Computed values

Crystal; Space group; Case; Functional; Remark; Result; measured
KMo3S3; P63/m, #176; -; r²SCAN; -; "density 4.68 g/cc; formation energy ΔEcp relative to the most competing phases -84 meV per atom; cohesive energy of the solid 4.75 eV per atom"; -
Cs2TlNiO4; C2/m, #12; -; r2SCAN+U; -; mean atomic volume 21 A^3/atom; -
KTi4As5; P-6m2, #187; -; r²SCAN; -; "shear modulus μ 45 GPa; modulus of elasticity in tension 115 GPa"; -
potassium cyanide (KCN); I4mm, #107; -; r²SCAN; -; formation energy -0.4 eV per atom; KCN (Fm-3m): formation enthalpy -26.9 kcal/mol, or -0.3888 eV/atom (298 K)
V3O4; I41md, #109; -; PBE, unrelaxed; -; "mean altermagnetic band splitting calculated with PBE 0.047 eV; max. AM spin splitting (DFT-PBE) 0.39 eV; maximum local magnetic moment (PBE) 1.59 μ_B"; -
ZrTaAlB6; P-6m2, #187; -; r²SCAN; -; calculated E_gap 0.0 eV; -
yttrium difluoride (YF2); Fm-3m, #225; -; GGA-PBE; -; magnetic moment 0.3 μB/atom; -
Li5Ga2; R-3m, #166; -; r2SCAN, harmonic; -; "lowest zone-centre optical mode frequency calculated with r2SCAN (negative if imaginary) 99 cm⁻¹; highest optical phonon frequency at the Gamma point calculated with r2SCAN without LO/TO splitting 387 cm⁻¹; r2SCAN minimum phonon frequency ω_min over cell-doubling modes (< 0 if imaginary) 60 cm⁻¹; r2SCAN imaginary soft-mode frequency (most negative value, 0 if none) 0 cm⁻¹; highest r2SCAN phonon frequency 415 cm⁻¹; ⟨ωph⟩ (r2SCAN) 244 cm⁻¹"; -
MnSO4; I-42m; -; r2SCAN+U; -; magnetic moment 0.0 μB/atom; -
dittmarite-type KNiPO4·H2O; -; -; r2SCAN+rVV10; -; "largest atomic magnetic moment 1.66 μ_B; saturation magnetic polarisation Js 0.00 T; energy of the lowest non-ferromagnetic order relative to the ferromagnetic state -4 meV per magnetic atom"; -
Cu7TlSn; P4/nmm, #129; -; r²SCAN; -; mean atomic volume 16 A^3/atom; -
Eu2VBr6; R-3, #148; -; GGA-PBE; -; "largest atomic magnetic moment 6.86 μ_B; saturation magnetic polarisation Js 0.59 T; energy of the lowest non-ferromagnetic order relative to the ferromagnetic state 0.0 meV per magnetic atom"; -
CsAg2PS4; I222, #23; -; r2SCAN+rVV10; -; calculated E_gap 1.7 eV; -
Cs2CrMoCl6; P-1; -; r2SCAN+U; -; formation energy -1.7 eV per atom; -
magnesium cyanamide (MgCN2); R-3m, #166; -; HSE; -; calculated Eg (direct) 5.90 eV; -
TlGa2F7; I4/mmm, #139; -; r²SCAN; -; calculated E_gap 1.3 eV; -
BaAg4Ga4; I422, #97; -; r²SCAN; -; formation energy -0.2 eV per atom; -
Ca2Tb3Si3; P63/mcm, #193; -; GGA-PBEsol; 4f moments left out; "largest atomic magnetic moment 0.02 μ_B; saturation magnetic polarisation Js 0.01 T; Fermi-level spin polarization magnitude 7 %"; -
CsNaTe3; Cmc21, #36; spin-unpolarized; r2SCAN+rVV10; -; mean atomic volume 38 A^3/atom; -
Pb2MgO2Cl2; I4/mmm, #139; -; HSE; -; formation energy -1.6 eV per atom; -
Tl2PtS2; Pbam, #55; -; r2SCAN+rVV10; -; bulk modulus B 51 GPa; -
Zr5Pb3; P63/mcm, #193; -; GGA-PBE; -; "density 9.39 g/cc; formation energy ΔEcp relative to the most competing phases -9 meV per atom; cohesive energy of the solid 5.23 eV per atom; DOS at the Fermi level 0.64 per eV per atom"; -
Zr5N4Se4; P2/m, #10; -; HSE; -; calculated Eg (direct) 0.94 eV; -
Tl5YS4; P2/m, #10; -; HSE; -; calculated Eg (direct) 1.65 eV; -